Computed values

formula & system & method & remark & result \\
\hline
Si0.5Ge0.5(100)-(2×1), with one H on each dimer atom & (cyclopentadienyl)tris(dimethylamido)hafnium adsorbed, 1.22 nm² cell, gas at 10 Pa & transition-state theory on ωB97M-V//r2SCAN+rVV10 & not checked against measurements; one random arrangement of the alloy & log10 of the equilibrium site occupancy (fraction of sites) by the intact molecule at 250 °C, neglecting reactions -8.0 \\
hydroxylated (0001) surface of wurtzite ZnO with 5.6 bridging OH groups per nm² & reaction Ru(tmm)(CO)3 → Ru(tmm)(CO)2* + CO (Ru(tmm)(CO)3 = tricarbonyl(trimethylenemethane)ruthenium) at a full inhibitor layer of (dimethylamino)trimethylsilane (bound by SiMe3(NMe2) + H* → SiC3H9* + C2H7N; 2.8 per nm²), less one molecule per cell,, 10 Pa gas pressure, 1.44 nm² cell & transition-state theory on optB88-vdW//r2SCAN+rVV10 & not checked against measurements; from a constrained structure, not a true saddle; the polar slab has an unscreened field; with estimated vibrations & log10(net TOF / s⁻¹) at 150 °C, without competing reactions -10.6; log10(net TOF / s⁻¹) at 250 °C, without competing reactions -8.8; log10(net TOF / s⁻¹) at 350 °C, without competing reactions -7.5 \\
W(110), with half a layer of O in threefold hollows (2×1) & reaction RuCp2 → Ru(C5H5)* + C5H5* (RuCp2 = bis(cyclopentadienyl)ruthenium), 1.13 nm² cell, gas at 10 Pa & transition-state theory on optB88-vdW//r2SCAN+rVV10 & r2SCAN+rVV10 missed its lab check on sticking probabilities; a lower path may exist; the product can fall back, so it assumes a further step that takes 1 s; the saddle may be that of another motion; with estimated vibrations & log10(net TOF / s⁻¹) at 150 °C, without competing reactions -9.0; log10(net TOF / s⁻¹) at 250 °C, without competing reactions -8.9; log10(net TOF / s⁻¹) at 350 °C, without competing reactions -9.6; log10(net TOF / s⁻¹) at 450 °C, without competing reactions -10.0 \\
amorphous Al2O3 with 7.2 OH per nm² & reaction O-H* + MoCl5 → O-MoCl4* + HCl at a full inhibitor layer of trimethoxy(phenyl)silane (bound by SiPh(OMe)3 + H* → SiC8H11O2* + CH4O; 1.8 per nm²), 1.11 nm² cell, gas at 10 Pa & transition-state theory on r2SCAN+rVV10 & not checked against measurements; one patch of a glass that a learned potential made; the slab has a lower form; with estimated vibrations & log10(A / s⁻¹) for the reaction from the adsorbed state at 400 °C 13.2; base-10 logarithm of the unimolecular rate constant from the adsorbed state in s⁻¹ at 400 °C 3.9 \\
pristine Ru(0001) & reaction Ru(tmm)(CO)3 → C7H5O3Ru* + H* (by C-H scission; Ru(tmm)(CO)3 = tricarbonyl(trimethylenemethane)ruthenium) at a full inhibitor layer of butyltrihydroxysilane (bound by Si(nBu)(OH)3 → SiC4H11O3* + ½ H2; 5.1 per nm²), less one molecule per cell,, 1.57 nm² surface unit cell & optB88-vdW//r2SCAN+rVV10 & not checked against measurements; the reference layer relaxed to a lower form & ΔE, separated reactants → adsorbed products 0.43 eV \\
amorphous SiO₂ with a surface F density of 4.1 nm⁻² & MoOCl4 adsorbed, 1.45 nm² surface unit cell & transition-state theory on optB88-vdW//r2SCAN+rVV10 & not checked against measurements; one patch of a glass that a learned potential made; the slab has a lower form & Ea(molecular desorption, 250 °C) in the Arrhenius rate law 0.75 eV; log10 of the molecular desorption rate constant in s⁻¹ at 150 °C 8.0; log10 of the molecular desorption rate constant in s⁻¹ at 250 °C 9.8; log10 of the molecular desorption rate constant in s⁻¹ at 350 °C 10.9; log10 of the molecular desorption rate constant in s⁻¹ at 450 °C 11.7 \\
TiN(111) ending in a complete oxygen layer at the would-be nitrogen sites, with every third O atom bonded to H & reaction O-H* + Ru(tmm)(CO)3 → O-Ru(CO)3(tmm·H)* (Ru(tmm)(CO)3 = tricarbonyl(trimethylenemethane)ruthenium) at a full inhibitor layer of 3-hexyne (bound by hexyne + H* → C6H11*; 3.1 per nm²), less one molecule per cell,, 1.62 nm² surface unit cell & r2SCAN+rVV10 & not checked against measurements; from a constrained structure, not a true saddle & energy of the transition state with respect to the separated reactants 2.63 eV; activation barrier from the adsorbed state 3.16 eV; inhibitor-induced shift in transition-state energy (inhibited minus uninhibited surface, each at its best site) 1.78 eV \\
amorphous HfO2 with 6.7 OH per nm² & reaction [C7H5O2]* + HfCl4 → Cl* + [C7H5O2]HfCl3* at a full inhibitor layer of benzoic acid (bound by PhCOOH + OH* → C7H5O2* + H2O; 5.0 per nm²), 1.19 nm² cell, gas at 10 Pa & transition-state theory on r2SCAN+rVV10 & not checked against measurements; from a constrained structure, not a true saddle; one patch of a glass that a learned potential made; the final products' energy is unknown; with estimated vibrations & log10(net TOF / s⁻¹) at 150 °C, without competing reactions -37.8; log10(net TOF / s⁻¹) at 250 °C, without competing reactions -30.8; log10(net TOF / s⁻¹) at 350 °C, without competing reactions -26.0 \\
bare Pt(111) & reaction MoO2(acac)2 → C10H13MoO6* + H* (by C-H scission; MoO2(acac)2 = bis(acetylacetonato)dioxomolybdenum), 1.67 nm² cell & optB88-vdW//r2SCAN+rVV10 & r2SCAN+rVV10 missed its lab check on barriers; its electronic state is in doubt & activation barrier from the adsorbed state 0.71 eV; energy of the transition state with respect to the separated reactants -1.01 eV \\
bare WC(0001), W-terminated & reaction Ru(tmm)(CO)3 → Ru(tmm)(CO)2* + CO* (Ru(tmm)(CO)3 = tricarbonyl(trimethylenemethane)ruthenium), 10 Pa gas pressure, 0.88 nm² cell & transition-state theory on optB88-vdW//r2SCAN+rVV10 & r2SCAN+rVV10 missed its lab check on sticking probabilities; a lower path may exist; the adsorbed molecule has a nearly broken bond; the product can fall back, so it assumes a further step that takes 1 s & log10(net TOF / s⁻¹) at 150 °C, without competing reactions -2.4; log10(net TOF / s⁻¹) at 250 °C, without competing reactions -1.8; log10(net TOF / s⁻¹) at 350 °C, without competing reactions -1.4; log10(net TOF / s⁻¹) at 450 °C, without competing reactions -1.1 \\
pristine Cu(111) & reaction Ru(dmpd)2 → C14H21Ru* + H* (by C-H scission; Ru(dmpd)2 = bis(2,4-dimethylpentadienyl)ruthenium), 1.48 nm² surface unit cell & rev-vdW-DF2//r2SCAN+rVV10 & not checked against measurements & ΔE, separated reactants → adsorbed products -0.13 eV \\
pristine Mo(110) & reaction C8H20NSi* + H2 → SiMe2(nBu)(NMe2) + H* at a full inhibitor layer of butyl(dimethylamino)dimethylsilane (bound by SiMe2(nBu)(NMe2) → SiC8H20N* + ½ H2; 2.0 per nm²), 1.54 nm² surface unit cell & RPBE//r2SCAN+rVV10 & r2SCAN+rVV10 missed its lab check on layers' densities and losses; a barrierless path may exist; a higher saddle may lie on the way & energy of the transition state with respect to the separated reactants 0.25 eV; largest barrier from a minimum on the path itself 1.25 eV \\
hydroxylated monoclinic ZrO2(-111), with 4.5 bridging OH per nm², carrying the product of O-H* + Ru(dmpd)2 → O-Ru(dmpd)* + Hdmpd & reaction Ru(dmpd)* + H2 → RuH* + Hdmpd, 1.33 nm² cell & r2SCAN+rVV10 & not checked against measurements; the precursor's own reaction is doubtful & energy of the transition state with respect to the separated reactants 0.44 eV; ΔE, separated reactants → adsorbed products 0.09 eV; ΔE_rxn (separated reactants → separated products, surface annealed) 3.01 eV \\
hydroxylated hexagonal La2O3(0001), with 10.0 OH per nm² & reaction O-H* + HfCp(NMe2)3 → O-Hf(C5H5)(NMe2)2* + HNMe2 (HfCp(NMe2)3 = (cyclopentadienyl)tris(dimethylamido)hafnium), 1.20 nm² cell & r2SCAN+rVV10 & the slab has a lower form; the surface has many forms, and lower ones may exist & r(Hf–O) for the bond formed, product structure 1.91 Å \\
amorphous TiO2 with 4.1 OH per nm², carrying the product of O-H* + Mo(MeCp)(CO)2(NO) → O-Mo(CO)2(NO)* + MeCpH & reaction Mo(CO)2(NO)* + H2 → Mo(CO)(NO)(H2)* + CO, 10 Pa gas pressure, 1.46 nm² cell & transition-state theory on HSE06-D3(BJ)//r2SCAN+rVV10 & not checked against measurements; one patch of a glass that a learned potential made; with estimated vibrations & log10(net TOF / s⁻¹) at 150 °C, without competing reactions -17.8; log10(net TOF / s⁻¹) at 250 °C, without competing reactions -14.0; log10(net TOF / s⁻¹) at 350 °C, without competing reactions -11.3; log10(net TOF / s⁻¹) at 450 °C, without competing reactions -9.4 \\
amorphous WO3 with 4.1 OH per nm² (a model of tungsten's native oxide) versus amorphous SiO2 with 4.1 OH per nm² & initial uptake of (1-ethyl-1,4-cyclohexadiene)(ethylbenzene)ruthenium with no inhibitor, precursor at 10 Pa & transition-state theory on HSE06-D3(BJ)//r2SCAN+rVV10 (no better than guessing on published processes) & r2SCAN+rVV10 missed its lab check on sticking probabilities; first steps on ideal surfaces, not a film's selectivity; one patch of a glass that a learned potential made; the limits are for a further step that takes 1 s or no time; the reference surface relaxed to a lower form; the slab has a lower form; this approach missed its lab check on selectivity; uptake on SiO2 is rough; uptake on oxidised W is rough & lower limit of log10 of the uptake rate on oxidized W over that on SiO₂ at 150 °C -3.5; lower limit of log10 of the uptake rate on oxidized W over that on SiO₂ at 250 °C -6.2; lower limit of log10 of the uptake rate on oxidized W over that on SiO₂ at 350 °C -6.2; upper bound on log10(rox-W/r_SiO₂) at 150 °C 4.9; upper bound on log10(rox-W/r_SiO₂) at 250 °C 7.1; upper bound on log10(rox-W/r_SiO₂) at 350 °C 7.3 \\
amorphous Ta₂O₅ at a coverage of 4.7 OH/nm² after conversion of one O-H* site to O-Mo(NᵗBu)₂(NMe₂)* by Mo(NᵗBu)₂(NMe₂)₂ with release of HNMe₂ & reaction Mo(NtBu)2(NMe2)* + H2 → MoH(NtBu)2* + HNMe2, 10 Pa gas pressure, 1.27 nm² cell & transition-state theory on rev-vdW-DF2//r2SCAN+rVV10 & not checked against measurements; one patch of a glass that a learned potential made; the reference surface relaxed to a lower form; the slab has a lower form & log10(net TOF / s⁻¹) at 150 °C, without competing reactions -10.9; log10(net TOF / s⁻¹) at 250 °C, without competing reactions -8.4; log10(net TOF / s⁻¹) at 350 °C, without competing reactions -6.6; log10(net TOF / s⁻¹) at 450 °C, without competing reactions -5.4 \\
disordered RuO2 layer on Ru(0001), with 3.8 OH per nm² (a model of ruthenium's native oxide) & MoCl5 adsorbed on a full inhibitor layer of 3-hexyne (bound by hexyne → C6H10*; 0.6 per nm²), 1.57 nm² cell & transition-state theory on optB88-vdW//r2SCAN+rVV10 & not checked against measurements; its electronic state is in doubt; one patch of a glass that a learned potential made; with estimated vibrations & Ea(molecular desorption, 400 °C) in the Arrhenius rate law 1.89 eV; log10 of the molecular desorption rate constant in s⁻¹ at 250 °C 0.7; log10 of the molecular desorption rate constant in s⁻¹ at 400 °C 4.8; log10 of the molecular desorption rate constant in s⁻¹ at 550 °C 7.4 \\
β-Si₃N₄(0001) terminated with 6.0 Cl/nm² and 6.0 NH/nm² & tricarbonyl(2,3-dimethylbutadiene)ruthenium adsorbed, 10 Pa gas pressure, 1.50 nm² cell & transition-state theory on ωB97M-V//r2SCAN+rVV10 & not checked against measurements & log10 of the equilibrium site occupancy (fraction of sites) by the intact molecule at 250 °C, neglecting reactions -9.6 \\
bare cubic TaN(100), distorted & H2O adsorbed on a full inhibitor layer of butylphosphonic acid (bound by BuPO3H2 → PC4H10O3* + ½ H2; 5.2 per nm²), 1.54 nm² cell & r2SCAN+rVV10 & the ideal slab's distortion is peculiar to this cell; the reference surface relaxed to a lower form & change in surface dipole moment per simulation cell upon adsorption (positive when its positive end faces outward) 0.00 e Å; ΔΦ_ads 0.00 eV; ZPE correction to the adsorption energy 0.03 eV; harmonic adsorption entropy at 250 °C and 1 bar -84 J/(mol K) \\
NiAl (110), bare & reaction MoOCl4 → MoOCl3* + Cl*, 0.92 nm² surface unit cell & r2SCAN+rVV10 & - & Mo–Cl separation at the saddle point for the bond that breaks 3.09 Å; lower bound on ν_imag of the transition state 53 1/cm \\
a-MoO₃ surface (4.1 OH nm⁻²) representing the native oxide of molybdenum & reaction MoCl5 → MoCl4* + Cl* at a full inhibitor layer of (dimethylamino)trimethylsilane (bound by SiMe3(NMe2) + H* → SiC3H9* + C2H7N; 2.7 per nm²), less one molecule per cell,, 1.46 nm² surface unit cell & r2SCAN+rVV10 & not checked against measurements; a structure isn't fully relaxed; a surface atom is drawn up, over an unknown barrier; from a constrained structure, not a true saddle; one patch of a glass that a learned potential made & energy of the transition state with respect to the separated reactants 0.11 eV; activation barrier from the adsorbed state 1.30 eV; inhibitor-induced shift in transition-state energy (inhibited minus uninhibited surface, each at its best site) 0.88 eV \\
Si(100)-(2×1), with one H on each dimer atom, carrying the product of Si-H* + Ru(EtCp)(dmpd) → Si-Ru(EtCp)* + Hdmpd & H2 adsorbed, 1.18 nm² surface unit cell & r2SCAN+rVV10 & the reference surface relaxed to a lower form & change in surface dipole moment per simulation cell upon adsorption (positive when its positive end faces outward) -0.15 e Å; ZPE correction to the adsorption energy 0.03 eV; harmonic adsorption entropy at 250 °C and 1 bar -54 J/(mol K) \\
amorphous WO3 with 4.1 OH per nm² (a model of tungsten's native oxide) & reaction Mo(cht)(CO)3 → C10H7MoO3* + H* (by C-H scission; Mo(cht)(CO)3 = tricarbonyl(cycloheptatriene)molybdenum), 1.46 nm² cell, gas at 10 Pa & transition-state theory on optB88-vdW//r2SCAN+rVV10 & r2SCAN+rVV10 missed its lab check on sticking probabilities; a higher saddle may lie on the way; an unconfirmed saddle; an upper limit; one patch of a glass that a learned potential made; with estimated vibrations & base-10 logarithm of the unimolecular rate constant from the adsorbed state in s⁻¹ at 250 °C -7.4 \\
bare C54-TiSi2(001) & H2 adsorbed on a full inhibitor layer of acetic acid (bound by AcOH → C2H3O2* + H*; 3.2 per nm²), 1.57 nm² cell & optB88-vdW//r2SCAN+rVV10 & r2SCAN+rVV10 missed its lab check on layers' densities and losses; the slab has a lower form & E_ads of the molecule (negative = bound) -0.13 eV \\
AlN(0001) with 0.75 ML NH₂ and 0.25 ML NH₃ on the surface Al atoms, after the reaction N-H* + MoO₂Br₂ → N-MoO₂Br* + HBr & reaction MoO2Br* + H2 → MoHOBr(OH)*, 1.00 nm² surface unit cell & r2SCAN+rVV10 & not checked against measurements; the polar slab has an unscreened field; the precursor's own reaction is doubtful; the reference surface relaxed to a lower form & energy of the transition state with respect to the separated reactants 1.44 eV; ΔE, separated reactants → adsorbed products 0.74 eV \\